First-principles data

Calculations on a ferroelectric Pca2_1 Hf0.5Zr0.5O2(111) film sandwiched between Ru(0001) electrodes under short-circuit conditions (8 cation planes thick, ordered alloy, hcp Ru strained to fit the film, abrupt single-domain model, polarization counted from cubic fluorite, at the interface that the polarization points away from) with r2SCAN+rVV10 (remark: not checked against measurements) yield an areal density of contacts from the film's O to the electrode's Ru of 11.0 per nm², a shortest length of contacts from the film's O to the electrode's Ru of 1.98 Å, a mean length of contacts from the film's O to the electrode's Ru of 2.18 Å, an areal density of contacts from the film's Zr to the electrode's Ru of 17.7 per nm², a shortest length of contacts from the film's Zr to the electrode's Ru of 2.96 Å and a mean length of contacts from the film's Zr to the electrode's Ru of 3.44 Å. With r2SCAN+rVV10, we obtain for a shorted capacitor of tetragonal (P4mm) PbTiO3 (001) between RuO2-ended SrRuO3(001) electrodes (17 cation planes thick, ending in PbO, at -1% biaxial strain, cubic perovskite SrRuO3 strained to fit the film, abrupt single-domain model, at the interface that the polarization points away from) (remark: not checked against measurements) an areal density of contacts from the film's O to the electrode's Ru of 6.8 per nm², a shortest length of contacts from the film's O to the electrode's Ru of 1.93 Å and a mean length of contacts from the film's O to the electrode's Ru of 1.93 Å.